| formula | space group | system | method | remark | result | expt. |
|---|---|---|---|---|---|---|
| Ba2O6TaZr | Fm-3m | - | HSE06 | - | lowest zone-center optical phonon frequency (negative if imaginary) 108.5 cm-1 | - |
| GeLi2Se4Zn | I-42m | - | r2SCAN | - | lowest zone-center optical phonon frequency (negative if imaginary) 73.27 cm-1; average high-frequency dielectric constant 5.578; long-wavelength index of refraction (isotropic average) 2.362 | - |
| HfS3 | P21/m | +3% uniaxial strain along [100], other dimensions held | r²SCAN+D3(BJ) | - | lowest zone-center optical phonon frequency (negative if imaginary) 64.80 cm-1 | - |
| 1T-TiS2 | P-3m1 | +1.12% shear strain between [11-20] and [1-100] | rVV10 | - | lowest zone-center optical phonon frequency (negative if imaginary) 104.8 cm-1 | - |
| Nb2CSb MAX phase | P63/mmc | - | SevenNet-l3i5 (machine-learned potential) | - | lowest zone-center optical phonon frequency (negative if imaginary) 48.55 cm-1 | - |
| Hf5Mo | Cmmm | in the unit cell of Ta5Mo | PET-MAD-S 1.6 (machine-learned potential) | - | lowest zone-center optical phonon frequency (negative if imaginary) 62.12 cm-1 | - |
| BaO4Y2 | Fd-3m | - | PBEsol | - | lowest zone-center optical phonon frequency (negative if imaginary) 107.8 cm-1; average high-frequency dielectric constant 3.985; average κL at 300 K 8.980 W m⁻¹ K⁻¹; isotopically pure lattice thermal conductivity κ_pure at 300 K, averaged over x, y and z 8.998 W m⁻¹ K⁻¹; long-wavelength index of refraction (isotropic average) 1.996; birefringence n∥ − n⊥ relative to the optic axis 0.000 | BaO4Y2 (orthorhombic, Pnma): thermal conductivity = 3.1 W/(m K) (298 K) |
| CdHg3S5Zn | R3m | pressurized to 2 GPa | Stillinger-Weber (force field) | - | lowest zone-center optical phonon frequency (negative if imaginary) 36.02 cm-1 | - |
| CsCl-type CoSi | Pm-3m | +1% uniaxial strain along [001] | HSE06 | - | lowest zone-center optical phonon frequency (negative if imaginary) 273.9 cm-1 | - |
| AsB2InSb2 | P3m1 | - | MACE-MPA-0 (machine-learned potential) | - | lowest zone-center optical phonon frequency (negative if imaginary) 23.01 cm-1 | - |
| scheelite LaNbO4 | - | uniaxial strain ∥ [001]: +1.5% | PBEsol | - | lowest zone-center optical phonon frequency (negative if imaginary) 75.72 cm-1; average high-frequency dielectric constant 4.733; long-wavelength index of refraction (isotropic average) 2.176; birefringence n∥ − n⊥ relative to the optic axis -0.046 | unstrained LaNbO4 (fergusonite, C2/c): refractive index = 2.094 (single crystal, middle principal value) |
| CrFe3Zr2 | R-3m | - | PBEsol | not the ground state | lowest zone-center optical phonon frequency (negative if imaginary) 137.7 cm-1 | - |